Computed values

In experiments on unstrained NiMn (L1_0, P4/mmm), the band gap is 0 eV (a metal, no gap).
Q: What does DFT-PBEsol give for B2 NiMn (Pm-3m) (-1% uniaxial strain along [001])?
A: The computed bandgap is 0.00 eV.

Q: What does r2SCANh give for CaTiF$_6$ (calcium hexafluorotitanate) (Fm$\bar{3}$m) ((001) biaxial strain, ε$_∥$ = +2%, ε$_⊥$ = 0)?
A: The computed bandgap is 6.42 eV.

Q: What does N12-SX give for the magnesium cerium palladium phosphide MgCePd$_2$P$_2$ (P$\bar{3}$m1)?
A: The computed bandgap is 0.23 eV.

Q: What does hybrid DFT (HSE06) give for the cadmium copper oxide CdCu$_2$O$_3$ (Pmmn) (keeping the SrCu$_2$O$_3$ lattice)?
A: The computed bandgap is 0.00 eV.